Computed values

Crystal  Symmetry  measured  Theory  Static permittivity
hexagonal perovskite Ba<sub>5</sub>Nb<sub>4</sub>O<sub>15</sub>  -  static permittivity 39 (ceramic, at microwave frequency)  HSEsol  57
alpha-CsCl  Pm-3m  static permittivity 7.2 (infrared reflectivity oscillator fit)  revPBE+D3  9
orthorhombic BaGd<sub>2</sub>ZnO<sub>5</sub>  Pnma  static permittivity 17.2 (ceramic, at 9.8 GHz)  PBE+D3  24
ceria (CeO<sub>2</sub>)  Fm-3m  static permittivity 21.2  PBE+D3  30
NdPO4  P21/c  static permittivity 10.3 (ceramic, microwave frequency)  B3LYP  11
B4 ZnO  -  static permittivity 8.5 (wurtzite, 298 K)  DFT-LDA  10
tetragonal NiTa<sub>2</sub>O<sub>6</sub>  P4<sub>2</sub>/mnm  static permittivity 25 (ceramic, microwave frequency)  RPBE  38
cubic Bi<sub>4</sub>Si<sub>3</sub>O<sub>12</sub>  I-43d  static permittivity 13.7 (eulytite, single crystal, 298 K)  PBE0  14
RTA (RbTiO(AsO<sub>4</sub>))  -  -  r²SCAN+D3  19
zinc-blende AlAs  F-43m  static permittivity 10.1 (zincblende, 298 K)  r²SCAN0  10
monoclinic SrGa<sub>2</sub>O<sub>4</sub>  P2<sub>1</sub>/c  static permittivity 9.2 (ceramic, microwave frequency, sintered at 1275 C)  GGA-PBEsol  11
xenotime TbPO<sub>4</sub>  -  static permittivity 8.5 (ceramic, microwave frequency)  r2SCAN meta-GGA  9